{"compound": "Si(100)-(2×1):Cl with one Cl per dimer Si atom", "system": "one impact of a neutral 15 eV Ar atom, incident along the normal, aimed at a point 0.1 Å from the highest atom, which is Cl, on a line that passes 0.10 Å from Cl 1.9 Å above the top and 0.67 Å from Si at the top, slab at 0 K, depths below the host's highest atom, negative above it", "method": "r2SCAN molecular dynamics", "remark": "one trajectory, not a mean", "E_k(slab) after 1.3 fs [eV]": 0.00, "E_k(slab) after 8.9 fs [eV]": 0.00, "E_k(slab) after 16.6 fs [eV]": 0.02, "E_k(slab) after 25.1 fs [eV]": 0.91, "E_k(slab) after 29.6 fs [eV]": 3.31, "E_k(slab) after 62.1 fs [eV]": 9.75}
{"compound": "bare Pt(111)", "system": "one impact of a neutral 6.8 eV Xe atom, incident at 30° from the normal, on a line that passes 0.61 Å from Pt at the top and 0.42 Å from Pt 2.3 Å below the top, slab at 0 K, depths below the host's highest atom, negative above it", "method": "r2SCAN molecular dynamics", "remark": "one trajectory, not a mean", "E_k(slab) after 1.3 fs [eV]": 0.00, "E_k(slab) after 24 fs [eV]": 0.00, "E_k(slab) after 44.4 fs [eV]": 0.00, "E_k(slab) after 65 fs [eV]": 0.00, "E_k(slab) after 86.6 fs [eV]": 0.06, "E_k(slab) after 113.2 fs [eV]": 1.10}
{"compound": "clean W(100) surface", "system": "one impact of a neutral 8 eV He atom, incidence ⊥ surface, top-layer W 1.36 Å off the incident axis, another W 1.23 Å off it at depth 1.5 Å, slab T = 0 K, depth from the top host atom (+ below, − above)", "method": "r2SCAN molecular dynamics", "remark": "one trajectory, not a mean", "E_k(slab) after 0.7 fs [eV]": 0.00, "E_k(slab) after 4 fs [eV]": 0.00, "E_k(slab) after 7.3 fs [eV]": 0.00, "E_k(slab) after 10.8 fs [eV]": 0.00, "E_k(slab) after 14.6 fs [eV]": 0.01, "E_k(slab) after 19.1 fs [eV]": 0.07}